{"formula": "dissociative electron attachment to gas-phase AlHBr₂ yielding Br⁻ and AlHBr", "xc": "r2SCAN-D4//ωB97X-D3(BJ)", "remark": "not checked against measurements", "thermochemical threshold energy at 0 K [eV]": 0.93}
{"formula": "the gas-phase dissociative ionization e⁻ + IrMeCl3 → IrMeCl2 + Cl⁺ + 2 e⁻", "xc": "PBE0-D3(BJ)//ωB97X-D3(BJ)", "remark": "not checked against measurements", "thermochemical threshold energy at 0 K [eV]": 15.42}
{"formula": "gas-phase ion-pair formation e⁻ + MoMe(CO)2 → MoMe(CO)⁻ + CO⁺ + e⁻", "xc": "CCSD(T)//ωB97X-D3(BJ)", "remark": "not checked against measurements; some of this molecule's thresholds have a large triples correction; a ground state's spin is unsure", "thermochemical threshold energy at 0 K [eV]": 14.68}
{"formula": "gas-phase dissociative electron attachment e⁻ + Hf(MeCp)2 → Hf(MeCp) + MeCp⁻", "xc": "PBE0-D3(BJ)//ωB97X-D3(BJ)", "remark": "not checked against measurements; a ground state's spin is unsure", "thermochemical threshold energy at 0 K [eV]": 3.01}
{"formula": "gas-phase dissociative ionization e⁻ + SnH3(iPr) → SnH3⁺ + iPr + 2 e⁻", "xc": "r2SCAN-D4//ωB97X-D3(BJ)", "remark": "not checked against measurements", "thermochemical threshold energy at 0 K [eV]": 10.01}
{"formula": "gas-phase dissociative ionization e⁻ + GaMe(hfac) → Ga(hfac)⁺ + CH3 + 2 e⁻", "case": "hfac: hexafluoroacetylacetonato", "xc": "B2GP-PLYP-D3(BJ)//ωB97X-D3(BJ)", "remark": "not checked against measurements", "thermochemical threshold energy at 0 K [eV]": 10.34}
{"formula": "dissociative attachment of a free electron to NbI₄ (gas phase, products NbI₃⁻ and I)", "xc": "B2GP-PLYP-D3(BJ)//ωB97X-D3(BJ)", "remark": "not checked against measurements", "thermochemical threshold energy at 0 K [eV]": 0.74}
{"formula": "electron-induced heterolytic dissociation SiF₂(NH₃) → SiF₂⁻ + NH₃⁺ in the gas phase", "xc": "ωB97M-V//ωB97X-D3(BJ)", "remark": "not checked against measurements", "thermochemical threshold energy at 0 K [eV]": 10.54}
{"formula": "the gas-phase dissociative electron attachment e⁻ + ZnMe(OSiH3) → Zn(OSiH3) + CH3⁻", "xc": "r2SCAN-D4//ωB97X-D3(BJ)", "remark": "not checked against measurements", "thermochemical threshold energy at 0 K [eV]": 3.21}
{"formula": "gas-phase dissociative ionization e⁻ + MoCp(CO)2(NO) → MoCp(CO)2⁺ + NO + 2 e⁻", "xc": "B2GP-PLYP-D3(BJ)//ωB97X-D3(BJ)", "remark": "not checked against measurements; a ground state's spin is unsure", "thermochemical threshold energy at 0 K [eV]": 11.05}
{"formula": "gas-phase dissociative electron attachment e⁻ + Al(nBu)Cl2 → AlCl2 + nBu⁻", "xc": "PBE0-D3(BJ)//ωB97X-D3(BJ)", "remark": "not checked against measurements", "thermochemical threshold energy at 0 K [eV]": 3.46}
{"formula": "gas-phase ion-pair formation e⁻ + Zn(OH)(acac) → Zn(acac)⁺ + OH⁻ + e⁻", "case": "acac: acetylacetonato", "xc": "PBE0-D3(BJ)//ωB97X-D3(BJ)", "remark": "not checked against measurements", "thermochemical threshold energy at 0 K [eV]": 9.30}